{"formula": "In2GaAl4P7", "sg": "Imm2, No. 44", "case": "neutral Ga_{P} defect (next to 4 Al), supercell of 28 atoms", "xc": "GGA-PBEsol", "remark": "doubtful: the moment doesn't fit the electron count, so bands are partly filled on this k-mesh", "total magnetic moment per cell [Bohr magnetons]": 1.074, "maximum local spin moment [Bohr magnetons]": 0.167}
{"formula": "(101)-oriented TaPd surface", "sg": "P4/mmm, No. 123", "case": "t_film = 11.5 Å", "xc": "mBEEF", "electronic density of states near the Fermi level (within about 0.2 eV) [states/eV per atom]": 0.971}
{"formula": "Fe2Pt2Ni5", "sg": "C2/m, No. 12", "xc": "EAM (force field)", "remark": "without LO-TO splitting", "highest Γ-point phonon frequency [cm⁻¹]": 290}
{"formula": "TaMo3Se8", "sg": "Pm, No. 6", "xc": "r²SCAN", "remark": "doubtful: it includes the strain energy of another functional's geometry", "E_form [eV atom⁻¹]": -0.8}